r2SCAN predicts that Ge substituting for Sb in InAl3P2Sb2 in Cmm2 (1 in 8) has an energy of substitution of 0.87 eV.

HSE06 gives Nb substituting for Ti (7-fold site) in Ti5Se4 in I4/m (1 in 15) (remark: doubtful: it includes the strain energy of another functional's geometry) an energy of substitution of 0.40 eV.

PET-OMat-S (machine-learned potential) gives indium on the zinc site in AuCu2Zn in Pmm2, no. 25 (1 in every 8 substituted) an energy of substitution of 0.47 eV.

MACE-MPA-0 (machine-learned potential) predicts that molybdenum on the tantalum site (site 1 of 3) in Ta5In in C2/m, no. 12 (1 in every 20 substituted) has an energy of substitution of -0.07 eV.

r²SCAN+D3(BJ) gives aluminum on the tin site in HfTaSnSe6 in P3m1, no. 156 (1 in every 4 substituted) an energy of substitution of -0.96 eV.

AM05 predicts that lead on the sodium site in CsNa2H3 in Immm, no. 71 (1 in every 18 substituted) (remark: doubtful: it includes the strain energy of another functional's geometry) has an energy of substitution of 2.09 eV.

N12 gives nitrogen on the oxygen site (site 1 of 8) in Ti2TaNbO8 in Cm, no. 8 (1 in every 32 substituted) (remark: doubtful: it includes the strain energy of another functional's geometry) an energy of substitution of 2.48 eV.

r²SCAN+D3(BJ)-ATM gives zirconium on the titanium site (next to 8 Al, 1 Ta and 3 Ti) in Ti5TaAl6 in Cmmm, no. 65 (1 in every 15 substituted) an energy of substitution of 0.13 eV.

PBEsol gives tin on the gallium site (site 2 of 3) in MgLa2Zn3Ga4 in C222, no. 21 (1 in every 12 substituted) an energy of substitution of 0.16 eV.

PBEsol predicts that arsenic on the tantalum site in M-type LuTaO4 in C2/c, no. 15 (1 in every 4 substituted) has an energy of substitution of 5.52 eV.

PBEsol gives Cl substituting for S (3-fold site) in Hf5S8 in R-3m (1 in 16) an energy of substitution of 0.15 eV.

mBEEF predicts that germanium on the nitrogen site (site 2 of 2) in Mg3N2 in Ia-3, no. 206 (1 in every 16 substituted) has an energy of substitution of 5.67 eV.

SevenNet-0 (machine-learned potential) predicts that silicon on the indium site (site 2 of 5) in In5Al2P7 in P1, no. 1 (1 in every 10 substituted) has an energy of substitution of 0.09 eV.

LDA predicts that Sb substituting for Sn in K2TaSnO6 in Fm-3m (1 in 4) (remark: doubtful: it includes the strain energy of another functional's geometry) has an energy of substitution of -1.27 eV.

r2SCAN predicts that oxygen on the nitrogen site in MgZr3N in Pmmm, no. 47 (1 in every 6 substituted) has an energy of substitution of -1.55 eV.

r2SCAN gives tin on the gallium site in PdGaAl in I4mm, no. 107 (1 in every 9 substituted) an energy of substitution of 1.05 eV.

r²SCAN+SOC gives iodine on the selenium site (site 1 of 2) in Y8Ge3TeSe4 in R-3m, no. 166 (1 in every 8 substituted) (remark: doubtful: it includes the strain energy of another functional's geometry) an energy of substitution of 2.85 eV.

r2SCAN gives chromium on the tungsten site in WTi2VC4 in P-1, no. 2 (1 in every 4 substituted) an energy of substitution of 0.24 eV.

PET-OMAD-S (machine-learned potential) gives antimony on the selenium site (site 1 of 3) in TaW3S2Se6 in P-6m2, no. 187 (1 in every 18 substituted) (remark: doubtful: it includes the strain energy of another functional's geometry) an energy of substitution of 1.66 eV.

r2SCAN predicts that phosphorus on the nitrogen site (site 3 of 4) in Sr2NbN3 in C2/c, no. 15 (1 in every 12 substituted) has an energy of substitution of 0.57 eV.

r2SCAN predicts that tin on the gallium site in In2GaSb3 in C2/m, no. 12 (1 in every 4 substituted) (remark: doubtful) has an energy of substitution of -0.06 eV.

PBEsol gives iron on the vanadium site in zircon LuVO4 (1 in every 6 substituted) (remark: doubtful: two programs disagree under PBEsol) an energy of substitution of 5.69 eV.

SOGGA11 gives Ir substituting for Pt (site 2 of 4) in Sc2NbPt9 in P4/mmm (1 in 18) an energy of substitution of 0.77 eV.

r2SCAN predicts that molybdenum on the ruthenium site (next to 4 Al and 4 Ti) in Ti2Ru3IrAl2 in P4/mmm, no. 123 (1 in every 12 substituted) has an energy of substitution of 2.36 eV.